DFT results

crystal; space group; system; method; result
Mn2CoAuSb2; P-4m2; -; r2SCAN; "density of states within about 0.2 eV of the Fermi energy 0.413 states/eV per atom; spin polarisation of the electronic states near the Fermi level 28.30 %; highest spin magnetic moment among all atomic sites 4.030 μB"
Pd5Ag2Te; I4mm, No. 107; -2.4% uniaxial strain parallel to [001]; HISS; "density of states within about 0.2 eV of the Fermi energy 0.222 states/eV per atom; E_strain 2.914 meV per atom; σ_uniaxial (tensile > 0) -2.468 GPa"
In4Pb; P-3m1, No. 164; -; WC; "density of states within about 0.2 eV of the Fermi energy 0.441 states/eV per atom; elastic stiffness coefficient c11 40.34 GPa; elastic stiffness coefficient c12 37.35 GPa; elastic stiffness coefficient c13 41.00 GPa; elastic stiffness coefficient c33 45.55 GPa; elastic stiffness coefficient c44 6.91 GPa"
SrCaPt4Sb4; P4mm; -; r2SCAN; density of states within about 0.2 eV of the Fermi energy 0.485 states/eV per atom
WNi8; I4/mmm, No. 139; -; r2SCAN; density of states within about 0.2 eV of the Fermi energy 1.180 states/eV per atom
Hf2CoSi2; C2/m; +3% biaxial strain in the (001) plane; BEEF-vdW; density of states within about 0.2 eV of the Fermi energy 0.681 states/eV per atom
Pt2Si; I4/mmm; -2% uniaxial strain along [110]; LDA; "density of states within about 0.2 eV of the Fermi energy 0.240 states/eV per atom; avg. Fermi velocity v_F 11.05 10⁵ m/s"
Mg2CoAl; P6_3/mmc, No. 194; keeping the Mg2PtAl lattice; LDA; density of states within about 0.2 eV of the Fermi energy 0.839 states/eV per atom